Calculated properties

Within r²SCAN+rVV10, the α-PbO2 form of TiO2 co-doped on the Ti sublattice with 1 Zn and 2 Sb per 16 formula units (lowest arrangement found, stress-free) (remark: this method missed its lab check; the rutile cell can't hold a distortion that may lower it; these methods wrongly put other TiO2 phases below rutile; the α-PbO2-type cell's phonons weren't tested) is found to have a relative energy (rutile = 0) of -16.0 meV per formula unit.